First-principles data

| formula | space group | case | method | remark | result |
|---|---|---|---|---|---|
| α-cristobalite SiO2(101) surface with a coverage of 4.9 F/nm² | - | etch step (*O)2SiF2 + HCl(g) → (*O)SiClF2 + *OH (HCl breaking the Si-O back bond; once the site has reacted with 1 HF), periodic slab with a lateral area of 1.63 nm² | RPBE//r²SCAN+rVV10 | r2SCAN+rVV10 missed its lab check on barriers | activation barrier (from the adsorbed state) 1.53 eV; transition-state energy (relative to the separated reactants) 1.64 eV; reverse barrier 0.86 eV; overall barrier (largest rise from any state to a later one) 1.64 eV |
| single Nb atom on freestanding 1H-TaS2 monolayer with one S vacancy in the top S layer | - | adsorption site on approach from below | rev-vdW-DF2 | - | Bader charge of Nb 1.13 e; Hirshfeld moment of Nb 0.00 μB; net spin moment 0 μB; shortest Nb-S distance 2.30 Å; shortest Nb-Ta distance 2.88 Å |
| I atom elimination from ReI5 upon gas-phase electron capture to leave the ReI4⁻ anion | - | - | ωB97M-V//ωB97X-D3(BJ) | not checked against measurements; far from the other functionals | thermochemical threshold energy at 0 K -2.47 eV |
| SF4 on the bare molybdenum (110) surface | - | non-dissociative adsorption, θ = 0.89 nm⁻² | r²SCAN+rVV10 | this method missed its lab check; at best metastable, as a reacted form is lower in r2SCAN+rVV10 | adsorption energy (negative if bound) -0.40 eV |
| Rb–Sr pair (neutral atoms, isolated) | - | state: lowest found, energy reference: free atoms | scalar-relativistic Hartree-Fock | not checked against measurements | interaction energy (0.3 Å apart) 8927.7 eV; interaction energy (0.35 Å apart) 5998.6 eV; interaction energy (0.4 Å apart) 4171.2 eV; interaction energy (0.45 Å apart) 3032.8 eV; interaction energy (0.5 Å apart) 2244.9 eV; interaction energy (0.6 Å apart) 1208.2 eV |
| monoclinic HfO2 | P21/c | S on O's site, charge -1, spin 1/2, on the O site with 3 Hf at a mean 2.08 Å, about C1 symmetry, nucleus: Hf with 7 O at 2.06 to 2.27 Å, 3.13 Å from the atom with the most spin | DD-PBE0 on HSE06 geometries | hardly checked against measurements for such a metal; the orbital term is left out, and may be large; the isotropic part lacks core polarization | isotropic ¹⁷⁷Hf hyperfine coupling a -21.2 MHz; axial ¹⁷⁷Hf hyperfine coupling b (A∥ = a + 2b) 6.14 MHz |
| 3C-CSi | - | Na_{Si}, neutral charge state, spin moment 3 μ_B, defect density 1×10²⁰ cm⁻³ | HSE06 (partly with r²SCAN force constants) + T-matrix and Boltzmann transport | the same calculation in r2SCAN missed its lab check; leaves out scattering by the defect's spin or reorientation; may not be converged in the phonon mesh; the change in the bonds probably reaches beyond the atoms calculated; from a small supercell, whose images affect the defect strongly | lattice thermal conductivity at 300 K (with only the defect's mass change) 523 W/(m K); lattice thermal conductivity at 300 K (with only the defect's force-constant change) 221 W/(m K) |
| SiO2/Si(110) stack | - | Si atom (bonded to 3 O at 1.62 to 1.64 Å and 1 Si at 2.41 Å; 1.2 Å from the defect's centre; 4.0 Å into the amorphous SiO2 from the interface) at an O vacancy (charge 0; 3.4 Å into the amorphous SiO2 from the interface) in a stack | PBEsol ΔSCF on HSE06 geometries | atoms' shifts narrowly missed their lab check; one small model of the interface; the frozen core made Si's shifts 12% too large in test molecules; includes this model's interface dipole | core-level Si 2p binding-energy shift (relative to the mean line inside the Si without the defect) 3.07 eV; initial-state part of the Si 2p shift (relative to the mean line inside the Si without the defect) 1.27 eV; final-state (screening) part of the Si 2p shift (relative to the mean line inside the Si without the defect) 1.80 eV |
| gaseous HMe-amd | - | 10 Pa in 100 Pa of N2, HMe-amd: N,N'-dimethylacetamidine | unimolecular rate theory on CCSD(T)//PBE0-D3(BJ) | the same calculation in ωB97M-V missed its lab check on main-group rates; faster routes may be missing | log10 of an upper bound on the total one-step unimolecular decomposition rate in s⁻¹ (100 °C) -25.5; log10 of an upper bound on the total one-step unimolecular decomposition rate in s⁻¹ (200 °C) -16.1; log10 of an upper bound on the total one-step unimolecular decomposition rate in s⁻¹ (300 °C) -9.9; log10 of an upper bound on the total one-step unimolecular decomposition rate in s⁻¹ (400 °C) -5.6; temperature at which an upper bound on the total one-step unimolecular decomposition rate reaches 0.01 s⁻¹ 515 °C |
| formation of the loosely bound complex HOCHCH2OH⁻ and a free H atom by DEA to HOCH2CH2OH in the gas phase | - | parent molecule: ethylene glycol | r²SCAN-D4//ωB97X-D3(BJ) | not checked against measurements | thermochemical threshold energy at 0 K 1.17 eV |
| AlRu | Pm-3m, #221 | Ge_{Ru}, rich limits from the elemental reference phases or the onset of spontaneous vacancy formation, neglecting secondary compound phases | optB86b-vdW on r²SCAN geometries | not checked against measurements | solution energy (Ru-rich, Ge from bulk Ge) 0.88 eV; solution energy (Al-rich, Ge from bulk Ge) -0.38 eV |
| fluorinated β-Ga2O3(010), with 11.6 F per nm² | - | reaction Ga* + 3 F* + 3 Sn(acac)2(g) → Ga vacancy + Ga(acac)3(g) + 3 SnF(acac)(g) at a top Ga atom (originally bonded to 3 F and 2 O), 1.37 nm² cell | RPBE//r²SCAN+rVV10 | r2SCAN+rVV10 missed its lab check on which materials etch; the surface is metastable, as it has a lower form | overall reaction energy per atom removed 0.35 eV |
| InGaZnO4 (amorphous, low density, 5.53 g/cm³) | - | O atom (bonded to 1 In and 2 Ga; 3.87 Å from the defect) at interstitial H (charge -1; as H on metal; nearest metals Ga at 1.7 Å, Ga at 2.0 Å, Zn at 2.9 Å, Ga at 2.9 Å and Ga at 3.4 Å) | r2SCAN | such values missed their lab check; a learned potential made the glass; usually not the lowest form at this charge; includes a lasting rearrangement of the glass; the sign means little, as η is near 1 | quadrupole coupling C_Q of ¹⁷O -3.69 MHz; field-gradient asymmetry η 0.92 |
| substitutional Cu impurity at a lattice site 3.1 Å beneath the (100) surface of W | - | - | r²SCAN+rVV10 on rescaled rev-vdW-DF2 geometries | the same calculation in rev-vdW-DF2 missed its lab check on pure metals | substitution energy (Cu taken from solid Cu, W returned to solid W) 1.69 eV; segregation energy (from the like site 4.6 Å deep, negative if this site is favored) -0.08 eV |
| amorphous phase of In-Ga-Zn-O with 1:3:2 cation stoichiometry | - | O atom (neighbours Zn at 1.88 Å (which has 4 O), Zn at 1.95 Å (4 O), In at 2.12 Å (5 O)), non-defective cell, melt-quench realization 2, spectrum broadened by 1 eV, photon energies calibrated using the experimental ZnO peak | LAK with a full core hole on r²SCAN geometries | such values missed their lab check; a learned potential made the glass | peak energy of the O K-edge absorption (5th of 5 peaks) 545.1 eV |
| gas-phase reaction SiI2 → SiI + I | - | - | r²SCAN+rVV10//PBE0-D3(BJ) | - | reaction enthalpy at 298 K 271.6 kJ/mol |
| gaseous Ta(NEt2)3 | - | name: tris(diethylamido)tantalum | B2GP-PLYP-D3(BJ)//ωB97X-D3(BJ) | - | electronic energy of the triplet relative to the singlet 0.38 eV |
| gas-phase reaction AlCl3 → AlCl2 + Cl | - | - | optB88-vdW//PBE0-D3(BJ) | not checked against measurements | reaction enthalpy at 298 K 457.6 kJ/mol |
| single Ir adatom on a bilayer of Cu adopting the in-plane lattice of Ir(111) | - | - | transition-state theory on RPBE | not checked against measurements; the adatom is metastable, as it's lower once it enters or rearranges the surface; it's partly embedded in the top layer; the added element's arrangement is assumed; the prefactor is assumed, and may be tenfold off; only a scale, as the barrier is under 3 kT | rate per path of hopping in the easiest direction (400 °C) 1.2e+12 s⁻¹ |
| layered hexagonal AlN co-doped with 6.25 cat% Zn and 2.08 cat% W, held flat | - | no applied stress, one SQS realization with cell contents Al44Zn3WN48 | LDA | not checked against measurements | lattice constant a 3.285 Å; lattice constant c 4.155 Å |
| amorphous In-Ga-O with In:Ga = 1:2 | - | O atom (bonded to 2 Ga; to 1 In and 2 Ga without the defect; 1.75 Å from the defect) at interstitial H (charge -1; as a hydroxyl; nearest metals In at 2.6 Å, In at 2.8 Å, Ga at 2.9 Å, Ga at 3.0 Å and Ga at 3.4 Å) | LAK on r²SCAN geometries | such values missed their lab check; a learned potential made the glass; metals trap two of the electrons, and in HSE06 such forms are almost never as stable as charge +1 | quadrupole coupling C_Q of ¹⁷O 3.93 MHz |
| transition state of the gas-phase silylation Pt(MeCp)(CH3)3 + SiH2Cl2 → Pt(SiHCl2)(MeCp)(CH3)2 + CH4 | - | elementary reaction 2 of 2 in the spin-singlet route | ωB97X-D3(BJ) | - | Pt-C distance (bond that the reaction breaks) 2.11 Å; Pt-C Mayer bond order (bond that the reaction breaks) 0.81; H-Si distance (bond that the reaction breaks) 2.52 Å; H-Si Mayer bond order (bond that the reaction breaks) 0.06; Pt-Si distance (bond that the reaction forms) 2.31 Å; Pt-Si Mayer bond order (bond that the reaction forms) 0.72 |
| diamond cubic Si | Fd-3m | Au on Si's site next to N on Si's site, charge -1, spin 1/2, about Cs symmetry, nucleus: N with 3 Si at 1.84 Å, part of the defect, 3.07 Å from the atom with the most spin | HSE06 | - | isotropic ¹⁴N hyperfine coupling a 0.26 MHz; axial ¹⁴N hyperfine coupling b (A∥ = a + 2b) 0.28 MHz; quadrupole coupling eQVzz/h of ¹⁴N -3.22 MHz; field-gradient asymmetry η 0.01; net spin on the atom (in its Voronoi cell) 0.006 electrons; net p spin on the atom (in its PAW sphere) 0.003 electrons |
| amorphous phase of In-Ga-Zn-O with 2:3:1 cation stoichiometry | - | O atom (of a hydroxyl; neighbours Ga at 1.91 Å (which has 4 O), Ga at 1.98 Å (5 O), In at 2.50 Å (6 O); H at 0.983 Å; 0.98 Å from the defect) at interstitial H (charge +1; as a hydroxyl; nearest metals Ga at 2.4 Å, Ga at 2.5 Å, Ga at 2.8 Å, Ga at 2.8 Å and In at 3.2 Å) | r2SCAN | not checked against measurements; a learned potential made the glass; without the cell's charged background, about 0.2 eV higher per unit of positive charge; with the core hole its sign may differ | initial-state O 1s binding-energy shift (relative to its element's mean in the defect-free film) 1.30 eV; initial-state O 1s binding-energy shift (relative to the same atom without the defect) 1.61 eV |